Calculated properties

the reactant complex of the gas-phase oxidative addition Ir(acac)(CO) + SiH2Cl2 → Ir(SiH2Cl)(acac)Cl(CO), singlet; acac: acetylacetonate by ωB97M-V//ωB97X-D3(BJ) (remark: not checked against measurements) -> enthalpy relative to the separated reactants at 298 K -106.2 kJ mol⁻¹
RhScSi2 [Pnma], r2SCAN-relaxed structure, b < a < c by HSE06 -> v_F (Fermi-surface average) 5.78 ×10⁵ m/s
an O vacancy with added 2 H near the interface of amorphous SiO2 on amorphous InGaZnO4 (model 2), 2.3 Å into the amorphous InGaZnO4 from interface 1 by r2SCAN (remark: one site in one model; a metastable level in HSE06; the glass itself may hold the carrier; the same calculation in HSE06 missed its lab check) -> Fermi level above the amorphous InGaZnO4 VBM at which charge states +1 and 0 have equal formation energy 1.32 eV
Mo5Si3 [I4/mcm], V_Mo-V_Si divacancy by RPBE + transition-state theory with r²SCAN vibrations (remark: the same calculation in r2SCAN missed its lab check on diffusion in compounds; a lower path may exist) -> log10 of the defect diffusion coefficient along the c axis in cm²/s at 300 °C -17.6
the gas-phase dissociative ionization e⁻ + CrO2 → CrO + O⁺ + 2 e⁻ by ωB97M-V//ωB97X-D3(BJ) (remark: not checked against measurements) -> E_th (thermochemical, 0 K) 18.84 eV
GaN [P63mc], substitutional Fe on the Ga site at a mixed-type threading dislocation with b = a + c, b = 1/3⟨11-23⟩, line direction [0001], slip plane (1-100), lowest-energy core found, one defect every 10.4 Å along the line by r2SCAN -> d_min(Fe–X) in bulk, X = any neighboring atom, charge state 0 1.97 Å, Lowdin charge of Fe, bulk defect in charge state 0 1.57 e, m_Hirshfeld(Fe) in the bulk, q = 0 3.91 μ_B, relaxation volume in the bulk, charge state 0 0.9 Å^3
rutile TiO2, (101) film clamped to the lattice of SnO2, space group Pc, the ideal rutile cell's axes, single domain at 0 K and fixed strain by r²SCAN+rVV10 with PBEsol's Born charges and ε∞ (remark: this method missed its lab check; the cell is polar, so this may be a frozen ferroelectric's response; undoped rutile TiO2 comes out much too soft) -> ΔD/(ε_0 ΔE) normal to the film between E = ±1 MV/cm 180, out-of-plane induced polarization at 1 MV/cm (stiffer sense) 13.81 μC cm⁻², stored energy density at an out-of-plane field of 1 MV/cm in the stiffer direction 6.52 J/cm³
(001)-oriented LaNiO3/P4mm-PbZr0.5Ti0.5O3/LaNiO3 heterostructure with NiO2-terminated electrodes under short-circuit boundary conditions, 17 cation planes thick, ending in PbO, ordered alloy, cubic perovskite LaNiO3 strained to fit the film, abrupt single-domain model, planes counted from the interface that the polarization points away from by r²SCAN+rVV10 (remark: not checked against measurements; the electrode is strained by up to 5.1%) -> layer-averaged cation Bader charge (cation layer 7) 1.40 e, layer-averaged cation Bader charge (cation layer 8) 2.47 e, layer-averaged cation Bader charge (cation layer 9) 1.40 e, layer-averaged cation Bader charge (cation layer 10) 2.47 e, layer-averaged cation Bader charge (cation layer 11) 1.40 e, layer-averaged cation Bader charge (cation layer 12) 2.46 e
AlN(10-10), with one OH on each top Al and one H on each top N, after adsorbing 4.3 HF per nm², surface unit cell of 0.93 nm² by r²SCAN+rVV10 (remark: a rebuilt layer, which a real surface needn't reach; the starting surface has a lower form) -> mean Bader charge per added hydrogen atom bonded to 1 N 0.40 e, average H-N distance for added H with 1 bonded N neighbors 1.025 Å
oxygen vacancy in amorphous mixed In–Zn oxide, metal ratio In:Zn = 2:1, averaged over O sites with 1 In + 2 Zn neighbours by r2SCAN (remark: a learned potential made the glass; not checked against measurements) -> energy relative to the average O site, charge +2 -0.09 eV
monoclinic HfO2 [P21/c], N on O's site next to interstitial H, on the O site with 4 Hf neighbours at a mean 2.20 Å, net spin 1 μB at charge -1 and 0 μB at charge -2, in a metastable form at charge -1 by DD-r²SCAN (remark: one charge is never the lowest (negative U); the pair isn't bound at some charges; such barriers missed their lab check, and real ones can be far lower) -> classical electron trapping barrier from configuration-coordinate potential energy curves, defect charge -1 before capture 0.25 eV, Marcus barrier height for electron trapping at the defect with charge -1 0.23 eV
Si, nickel at an interstitial site, minimum-energy configuration at every charge state by HSE06 -> hydrostatic strain-induced shift in formation energy for charge state q = 0 at ΔV/V = -1.5% 43 meV, hydrostatic strain-induced shift in formation energy for charge state q = 0 at ΔV/V = +1.5% -43 meV, ΔE_f at -2% biaxial strain in the (001) plane, lowest-energy defect orientation, q = 0 69 meV, ΔE_f at +2% biaxial strain in the (001) plane, lowest-energy defect orientation, q = 0 -72 meV, E_form(ε = -1%) − E_form(ε = 0), uniaxial σ ∥ [110], q = 0, lowest-energy orientation 12 meV, E_form(ε = +1%) − E_form(ε = 0), uniaxial σ ∥ [110], q = 0, lowest-energy orientation -24 meV